Computed values

crystal; space group; system; method; remark; result
Ni3Cu2Al3; P-1; -; r²SCAN-L; -; calculated band gap 0.00 eV
CoNi2Cu3; Pm; -; HSE06; -; calculated band gap 0.00 eV
monoclinic Ti3VC2N2(010) surface; C2/m; 7.5 Å thick; HSE06; -; calculated band gap 0.00 eV
monoclinic TeS2; C2; Bi_S defect, 1/16 substitution; HSE06+D3(BJ); doubtful: it includes the strain energy of another functional's geometry; substitution energy 0.70 eV
tetragonal ZrTaSi(100) surface; P4/nmm; 5.7 Å thick; GGA-PBEsol; -; density of states within about 0.2 eV of the Fermi level 1.128 states/eV per atom
trigonal SrPt2B; P3212; C_B defect, 1/9 substitution; GGA-PBEsol; -; density of states within about 0.4 eV of the Fermi level 0.348 states/eV per atom
monoclinic NiB; C2/c; Al_B defect, 1/16 substitution; r²SCAN+SOC; -; density of states within about 0.4 eV of the Fermi level 0.435 states/eV per atom
monoclinic PdNi3(010) surface; C2/m; 6.4 Å thick; HSE06; doubtful: the cells may be in different spin or electronic states, so their differences needn't come from the stated change; work function 4.22 eV
Ti2TaNbC4; P4mm; Sc substituting for Ti (site 1 of 2), 1 in 8; r²SCAN-L; -; density of states within about 0.4 eV of the Fermi level 0.269 states/eV per atom
orthorhombic Sr2CuO3; Immm; Na_Sr defect, 1/10 substitution; MACE-MPA-0 (machine-learned potential); -; substitution energy 2.88 eV
rhombohedral TaSi6C7; R3m; -; rSCAN; doubtful: the average over energy may be far from the value at the Fermi level itself, and can even change the other way; density of states within about 0.4 eV of the Fermi level 0.135 states/eV per atom
monoclinic Ba2SrCa; Cm; Hf_Ca defect, 1/9 substitution; GGA-PBEsol; -; "lattice constant a 7.149 Å; lattice constant b 4.131 Å; lattice constant c 13.77 Å; mean distance from the doped site to its 12 nearest neighbours 3.909 Å; change in volume per atom -2.925 %"